formula, space group, functional, remark, enthalpy of mixing ΔH_mix from the Cmmm end members Sc4As3S and Y4As3S [meV/atom]
Y3ScAs3S, Amm2, r2SCAN+rVV10, doubtful: it includes the strain energy of another functional's geometry, 23.15